Calculated properties

Formula; Space group; System; Theory; Bulk modulus [GPa]
MgCdHg₂S₄; Pmm2; with the lattice vectors of MgCdHg₂Se₄; PET-OMAD-S (machine-learned potential); 31
InGeP; P3m1; -; PET-OMAD-S (machine-learned potential); 51
ScIn₃AlN₅; Imm2; -; PBEsol; 149
Ta₈Pt; I4/mmm; -; SevenNet-0 (machine-learned potential); 213
YTiPt₂; P4/mmm; with the lattice vectors of YHfPt₂; r²SCAN; 104
Cs2ScBr5; P4/mmm; -; r²SCAN; 11
YLuAu4O8; I-4; -; SevenNet-l3i5 (machine-learned potential); 150
HfGe; Immm; -; r²SCAN; 127
BaMgAg₂Au₃; C2; -; r²SCAN; 74
Au₆PbBi; Pmm2; -; PBEsol; 102
MgZnLa₂Sn₂; Immm; -; HSE06; 56
CsHgTlCl₆; P312; -; BLYP; 11